Calculated properties

HSE06 gives perovskite cadmium metastannate (001) (11.0 Å film) a surface energy γ of 1.21 J m-2.
OFR2 predicts that Rh-site Pd in CaMg$_{8}$Rh$_{4}$ in I4/mmm (25% Pd) (remark: doubtful: the average over energy may be far from the value at the Fermi level itself, and can even change the other way) has a DOS within ~0.4 eV of E$_{F}$ of 0.465 states/eV per atom.
PBEsol gives InAl$_{2}$P$_{2}$As (010) in Cm (4.0 Å film) a CBM depth below vacuum of 3.76 eV.
HISS gives AgInZrTe$_{3}$ (010) in P2$_{1}$/m (4.1 Å film) a computed E$_{g}$ (direct) of 1.861 eV.